{"compound": "cyclo[CH(SiH)CHCHCHCH]* ⟶ cyclo[CH(Si)CHCHCHCH]* + H* on NiSi2(111) with Si termination", "method": "harmonic transition-state theory on r2SCAN+rVV10//rev-vdW-DF2", "remark": "the same calculation in rev-vdW-DF2 missed its lab check on barriers", "log10 kf(200 °C) in s⁻¹": 4.8, "log10 kf(300 °C) in s⁻¹": 6.3, "log10 kf(400 °C) in s⁻¹": 7.3, "log10 of the reverse reaction rate per site in s⁻¹ at unit coverages and 300 °C": 7.0}
{"compound": "reaction Mo(cyclo[C(CHCH3)CHCHCHCHCH])(PhEt)* → Mo(PhEt)* + cyclo[C(CHCH3)CHCHCHCHCH]* on Mo(321)", "system": "PhEt: ethylbenzene", "method": "harmonic transition-state theory on r2SCAN+rVV10//rev-vdW-DF2", "remark": "the same calculation in rev-vdW-DF2 missed its lab check on barriers; close to its periodic image, so may depend on the cell's size; only an estimate, as no saddle converged", "log10 kf(200 °C) in s⁻¹": -7.0, "log10 kf(300 °C) in s⁻¹": -3.4, "log10 kf(400 °C) in s⁻¹": -0.9}
{"compound": "the reaction Co(EtCp)* + H* → Co* + EtCpH* on Al/Co-terminated CoAl(110)", "system": "EtCpH: 1-ethylcyclopentadiene", "method": "harmonic transition-state theory on r2SCAN+rVV10//rev-vdW-DF2", "remark": "the same calculation in rev-vdW-DF2 missed its lab check on barriers; the energy of spin polarization is rev-vdW-DF2's; may be too high, as its change with spin is borrowed; the saddle is only one stage's, and another may be higher; DFT didn't follow the whole path; the slab's lower magnetic state isn't used", "log10 k_fwd (s⁻¹ per site, unit coverages) at 200 °C": -12.4, "log10 k_fwd (s⁻¹ per site, unit coverages) at 300 °C": -8.3, "log10 k_fwd (s⁻¹ per site, unit coverages) at 400 °C": -5.4}
{"compound": "reaction NbHCp2* → NbCp2* + H* on Si-terminated NbSi2(10-12)", "method": "harmonic transition-state theory on r2SCAN+rVV10//rev-vdW-DF2", "remark": "the same calculation in rev-vdW-DF2 missed its lab check on barriers; the surface itself rearranges; the barrier may be far too high, as the path may not begin at the reactant's lowest pose", "log10 kf(200 °C) in s⁻¹": 4.3, "log10 kf(300 °C) in s⁻¹": 5.9, "log10 kf(400 °C) in s⁻¹": 7.0, "log10 of the reverse reaction rate per site in s⁻¹ at unit coverages and 300 °C": 3.3}
{"compound": "the reaction CH3C(CH2)C(CH2)(CH3)O* → CH3C(CH2)(O)C(CH2)CH2* + H* on Ru(10-11)", "method": "harmonic transition-state theory on RPBE//rev-vdW-DF2", "log10 kf(200 °C) in s⁻¹": 9.1, "log10 kf(300 °C) in s⁻¹": 9.8, "log10 kf(400 °C) in s⁻¹": 10.3, "log10 of the reverse reaction rate per site in s⁻¹ at unit coverages and 300 °C": 6.2}
{"compound": "decomposition of surface-bound CH3NH to surface-bound CH3 and NH on silicon-terminated Mo3Si(110)", "method": "harmonic transition-state theory on optB88-vdW//rev-vdW-DF2", "remark": "the same calculation in rev-vdW-DF2 missed its lab check on barriers", "log10 kf(200 °C) in s⁻¹": -6.5, "log10 kf(300 °C) in s⁻¹": -3.1, "log10 kf(400 °C) in s⁻¹": -0.8, "log10 of the reverse reaction rate per site in s⁻¹ at unit coverages and 300 °C": -6.9}
{"compound": "elementary step cyclo[CCHCH2CHCHCH]* → cyclo[CCHCHCHCHCH]* + H* on the Co(0001) surface", "method": "harmonic transition-state theory on optB88-vdW//rev-vdW-DF2", "remark": "the same calculation in rev-vdW-DF2 missed its lab check on barriers", "log10 kf(200 °C) in s⁻¹": 6.5, "log10 kf(300 °C) in s⁻¹": 7.7, "log10 kf(400 °C) in s⁻¹": 8.5, "log10 of the reverse reaction rate per site in s⁻¹ at unit coverages and 300 °C": 2.7}
{"compound": "the reaction SiBr4* → SiBr3* + Br* on Si-terminated TaSi2(10-12)", "method": "harmonic transition-state theory on optB88-vdW//rev-vdW-DF2", "remark": "the same calculation in rev-vdW-DF2 missed its lab check on barriers", "log10 kf(200 °C) in s⁻¹": 8.7, "log10 kf(300 °C) in s⁻¹": 9.4, "log10 kf(400 °C) in s⁻¹": 9.9, "log10 of the reverse reaction rate per site in s⁻¹ at unit coverages and 300 °C": -1.9, "log10 of the reactive uptake coefficient per gas-surface collision at T = 300 °C": -2.0}
{"compound": "the reaction Ir(CF3C(O)CC(CF3)O)* → Ir* + CF3C(O)CC(CF3)O* on Ir(111)", "method": "harmonic transition-state theory on RPBE//rev-vdW-DF2", "log10 kf(200 °C) in s⁻¹": 4.0, "log10 kf(300 °C) in s⁻¹": 5.7, "log10 kf(400 °C) in s⁻¹": 6.8, "log10 of the reverse reaction rate per site in s⁻¹ at unit coverages and 300 °C": 6.5}
{"compound": "H atom transfer from adsorbed CH3NC to the Si-terminated Mo5Si3(110) surface, leaving CH2NC*", "method": "harmonic transition-state theory on RPBE//rev-vdW-DF2", "log10 kf(200 °C) in s⁻¹": 5.0, "log10 kf(300 °C) in s⁻¹": 6.3, "log10 kf(400 °C) in s⁻¹": 7.2, "log10 of the reverse reaction rate per site in s⁻¹ at unit coverages and 300 °C": 4.5}
{"compound": "elementary step RhCl(CO)2* → Rh(CO)2* + Cl* on Cl-covered Rh(111) with 6.0 preadsorbed Cl atoms per nm²", "system": "surface cell area 1.01 nm²", "method": "harmonic transition-state theory on rev-vdW-DF2", "remark": "this method missed its lab check on clean surfaces' barriers; an adsorbed state may be short-lived; no saddle, and the path may rise further; may be too fast, as any rise to the separated fragments isn't counted", "log10 kf(200 °C) in s⁻¹": -10.1, "log10 kf(300 °C) in s⁻¹": -6.1, "log10 kf(400 °C) in s⁻¹": -3.3}
{"compound": "CHCHCHCCH(ads) → CHCHCH(ads) + CHC(ads) on mixed-terminated (Hf/N) HfN(100)", "method": "harmonic transition-state theory on RPBE//rev-vdW-DF2", "remark": "the program warned about an electronic state", "log10 kf(200 °C) in s⁻¹": 1.3, "log10 kf(300 °C) in s⁻¹": 3.2, "log10 kf(400 °C) in s⁻¹": 4.6, "log10 of the reverse reaction rate per site in s⁻¹ at unit coverages and 300 °C": 7.3}